compound  space group  system  theory  outward shift δz of outer Hf atoms with respect to mid-slab [Å]
BHf3N2  Immm  (011) slab, half a layer of Hf termination above N, Hf and B  r²SCAN  -0.17